Task: estimate the HSE result for the (111) Ni6In2N surface (Fm-3m, No. 225) (8.7 Å thick film).
Answer: work function Φ 4.87 eV

Q: What does GGA-PBEsol give for the (110) half-Heusler VRuSb surface (8.4 Å thick film)?
A: The work function Φ is 4.38 eV.

Q: What does DFT-LDA give for a (100) slab of CrCo5 (roughly 7 Å in thickness, corresponding to a {110} face of the cubic parent) (remark: doubtful)?
A: The work function Φ is 4.53 eV.

Q: What does r²SCAN give for the (100) surface of VTe4 (P4/mcc) (19.1 Å film)?
A: The work function Φ is 4.79 eV.

Task: estimate the HSE result for the (100) ZrAg2 surface (I4/mmm, No. 139) (8.8 Å thick film).
Answer: work function Φ 3.87 eV

Task: estimate the optB88-vdW result for the (110) Rh5Pt3 surface (P4/mmm, No. 123) (9.6 Å thick film).
Answer: work function Φ 5.64 eV

Task: estimate the r²SCAN result for a sheet of Bi3S4 (R-3m) (1 layer) (remark: doubtful).
Answer: work function Φ 4.79 eV

Q: What does GGA-PBEsol give for the (10-10) surface of KSrBi (P63/mmc) (15.3 Å film)?
A: The work function Φ is 3.62 eV.